According to DFT (r2SCAN), AuRhHf2 (space group #123) has an imaginary part of the dielectric constant due to interband transitions at 3 eV of 6.5 and an imaginary part of the dielectric constant due to interband transitions at 5 eV of 11. At the DFT (r2SCAN) level, Pt2NiGe (space group Fmmm) shows an imaginary part of the dielectric constant due to interband transitions at 0.5 eV of 58, an imaginary part of the dielectric constant due to interband transitions at 0.75 eV of 42, an imaginary part of the dielectric constant due to interband transitions at 1 eV of 39, an imaginary part of the dielectric constant due to interband transitions at 1.25 eV of 42, an imaginary part of the dielectric constant due to interband transitions at 1.5 eV of 41 and an imaginary part of the dielectric constant due to interband transitions at 2 eV of 30. According to DFT (r2SCAN), MgIrPdGa (space group F-43m) has an imaginary part of the dielectric constant due to interband transitions at 3 eV of 9.6 and an imaginary part of the dielectric constant due to interband transitions at 5 eV of 7.0. According to DFT (r2SCAN), Ag2Rh3Ca8 (space group #65) has an imaginary part of the dielectric constant due to interband transitions at 3 eV of 5.6 and an imaginary part of the dielectric constant due to interband transitions at 5 eV of 4.6. According to DFT (r2SCAN), Sn3InMg (space group #40) has an imaginary part of the dielectric constant due to interband transitions at 0.5 eV of 42, an imaginary part of the dielectric constant due to interband transitions at 0.75 eV of 41, an imaginary part of the dielectric constant due to interband transitions at 1 eV of 40, an imaginary part of the dielectric constant due to interband transitions at 1.25 eV of 43, an imaginary part of the dielectric constant due to interband transitions at 1.5 eV of 43 and an imaginary part of the dielectric constant due to interband transitions at 2 eV of 36. According to DFT (r2SCAN), Pt3NbCa2Si4 (space group #115) has an imaginary part of the dielectric constant due to interband transitions at 3 eV of 8.8 and an imaginary part of the dielectric constant due to interband transitions at 5 eV of 8.6. At the DFT (r2SCAN) level, La2YPd2 (space group P4/mbm) shows an imaginary part of the dielectric constant due to interband transitions at 0.5 eV of 72, an imaginary part of the dielectric constant due to interband transitions at 0.75 eV of 52, an imaginary part of the dielectric constant due to interband transitions at 1 eV of 38, an imaginary part of the dielectric constant due to interband transitions at 1.25 eV of 36, an imaginary part of the dielectric constant due to interband transitions at 1.5 eV of 23 and an imaginary part of the dielectric constant due to interband transitions at 2 eV of 16. At the DFT (r2SCAN) level, GaPd2La (space group #62) shows an imaginary part of the dielectric constant due to interband transitions at 3 eV of 12 and an imaginary part of the dielectric constant due to interband transitions at 5 eV of 6.7. At the DFT (r2SCAN) level, In3Ag2CuMg3 (space group #189) shows an imaginary part of the dielectric constant due to interband transitions at 3 eV of 8.1 and an imaginary part of the dielectric constant due to interband transitions at 5 eV of 2.5. According to DFT (r2SCAN), LaBe3P3 (space group Pnma) has an imaginary part of the dielectric constant due to interband transitions at 3 eV of 13 and an imaginary part of the dielectric constant due to interband transitions at 5 eV of 13. According to DFT (r2SCAN), SrRhSn2 (space group Cmcm) has an imaginary part of the dielectric constant due to interband transitions at 0.5 eV of 40, an imaginary part of the dielectric constant due to interband transitions at 0.75 eV of 27, an imaginary part of the dielectric constant due to interband transitions at 1 eV of 27, an imaginary part of the dielectric constant due to interband transitions at 1.25 eV of 18, an imaginary part of the dielectric constant due to interband transitions at 1.5 eV of 13 and an imaginary part of the dielectric constant due to interband transitions at 2 eV of 9.6. According to DFT (r2SCAN), Pd15Hf4Mg (space group #123) has an imaginary part of the dielectric constant due to interband transitions at 0.5 eV of 24, an imaginary part of the dielectric constant due to interband transitions at 0.75 eV of 11, an imaginary part of the dielectric constant due to interband transitions at 1 eV of 7.1, an imaginary part of the dielectric constant due to interband transitions at 1.25 eV of 9.5, an imaginary part of the dielectric constant due to interband transitions at 1.5 eV of 13 and an imaginary part of the dielectric constant due to interband transitions at 2 eV of 32. According to r²SCAN+rVV10, FrInBi2 (space group C2/c) has an imaginary part of the dielectric constant due to interband transitions at 3 eV of 14 and an imaginary part of the dielectric constant due to interband transitions at 5 eV of 6.5. According to DFT (r2SCAN), Ti3BTe (space group #11) has an imaginary part of the dielectric constant due to interband transitions at 3 eV of 15 and an imaginary part of the dielectric constant due to interband transitions at 5 eV of 9.0. According to DFT (r2SCAN), GaAu6Pd2 (space group #2) has an imaginary part of the dielectric constant due to interband transitions at 0.5 eV of 70, an imaginary part of the dielectric constant due to interband transitions at 0.75 eV of 27, an imaginary part of the dielectric constant due to interband transitions at 1 eV of 13, an imaginary part of the dielectric constant due to interband transitions at 1.25 eV of 9.9, an imaginary part of the dielectric constant due to interband transitions at 1.5 eV of 11 and an imaginary part of the dielectric constant due to interband transitions at 2 eV of 11. According to DFT (r2SCAN), La2IrAl8 (space group P4/mmm) has an imaginary part of the dielectric constant due to interband transitions at 0.5 eV of 30, an imaginary part of the dielectric constant due to interband transitions at 0.75 eV of 19, an imaginary part of the dielectric constant due to interband transitions at 1 eV of 25, an imaginary part of the dielectric constant due to interband transitions at 1.25 eV of 35, an imaginary part of the dielectric constant due to interband transitions at 1.5 eV of 29 and an imaginary part of the dielectric constant due to interband transitions at 2 eV of 23. According to DFT (r2SCAN), Pb2Cd2CaSr (space group #156) has an imaginary part of the dielectric constant due to interband transitions at 3 eV of 13 and an imaginary part of the dielectric constant due to interband transitions at 5 eV of 4.2. At the r²SCAN+rVV10 level, LaCa3Te4 (space group #65) shows an imaginary part of the dielectric constant due to interband transitions at 0.5 eV of 0.08, an imaginary part of the dielectric constant due to interband transitions at 0.75 eV of 0.58, an imaginary part of the dielectric constant due to interband transitions at 1 eV of 1.1, an imaginary part of the dielectric constant due to interband transitions at 1.25 eV of 1.0, an imaginary part of the dielectric constant due to interband transitions at 1.5 eV of 1.1 and an imaginary part of the dielectric constant due to interband transitions at 2 eV of 0.44. At the DFT (r2SCAN) level, LaMg4Ag2 (space group P42/mnm) shows an imaginary part of the dielectric constant due to interband transitions at 3 eV of 7.6 and an imaginary part of the dielectric constant due to interband transitions at 5 eV of 3.2. At the DFT (r2SCAN) level, CuMn5S8 (space group F-43m) shows an imaginary part of the dielectric constant due to interband transitions at 3 eV of 9.4 and an imaginary part of the dielectric constant due to interband transitions at 5 eV of 5.3. At the DFT (r2SCAN) level, Ti4MoCo3 (space group P4/mmm) shows an imaginary part of the dielectric constant due to interband transitions at 3 eV of 24 and an imaginary part of the dielectric constant due to interband transitions at 5 eV of 11. According to DFT (r2SCAN), Sn2AlCa8 (space group #71) has an imaginary part of the dielectric constant due to interband transitions at 3 eV of 9.6 and an imaginary part of the dielectric constant due to interband transitions at 5 eV of 4.3. At the DFT (r2SCAN) level, GaNi6Cr (space group #123) shows an imaginary part of the dielectric constant due to interband transitions at 3 eV of 13 and an imaginary part of the dielectric constant due to interband transitions at 5 eV of 5.6. At the DFT (r2SCAN) level, NiPt2Au (space group P4/mmm) shows an imaginary part of the dielectric constant due to interband transitions at 0.5 eV of 75, an imaginary part of the dielectric constant due to interband transitions at 0.75 eV of 65, an imaginary part of the dielectric constant due to interband transitions at 1 eV of 45, an imaginary part of the dielectric constant due to interband transitions at 1.25 eV of 34, an imaginary part of the dielectric constant due to interband transitions at 1.5 eV of 29 and an imaginary part of the dielectric constant due to interband transitions at 2 eV of 21.